First-principles data

When Cd3ZnSTeSe2 (space group #38) is calculated with BEEF-vdW, the bulk modulus K is 41 GPa.

We ran HSE06 hybrid DFT on Sr2TaNbN2O4 (space group #79) and found that its bulk modulus K is 127 GPa.

When Ba3SrSi8 (barium strontium silicide) (space group #164) is calculated with PET-MAD-S 1.6 (machine-learned potential), the bulk modulus K is 51 GPa.

When Hg3Zn2Te5 (mercury zinc telluride) (space group #5) is calculated with Stillinger-Weber (force field), the bulk modulus K is 46 GPa.